Calculated properties

At the RPBE ΔSCF on r2SCAN+rVV10 geometries level, a surface Ti atom (bonded to 3 O, and to O of the adsorbate; 0.6 Å above the adsorbate-free surface's top heavy atom) beside intact adsorbed OH on TiN(111), with a full layer of O in the places of the next N, and H on one O in three (coverage 1.08 per nm²) (remark: its lab check passed, but had no case like this; an idealized termination; its calibration, in a metal, may not carry over; at best metastable, as a reacted form is lower; a bond of the surface opens) shows a core-level Ti 2p3/2 binding energy (from the Fermi level, calibrated to one measured line) of 455.90 eV.
At the PBEsol ΔSCF on r2SCAN+rVV10 geometries level, a surface Ti atom (bonded to H and 8 Si; level with the adsorbate-free surface's top heavy atom) beside reacted Ta(NtBu)(NEt2)3 (split into C12H29N3Ta (on Si and Ti) and C4H10N (on Si and Ti)) on pristine C54 TiSi2(001) (surface coverage 0.64 nm⁻²) (remark: its lab check passed, but had no case like this; the thin slab distorts; the surface is metastable, as it has a lower form; its calibration, in a metal, may not carry over; other products may be lower) shows a core-level Ti 2p3/2 binding energy (from the Fermi level, calibrated to one measured line) of 453.77 eV.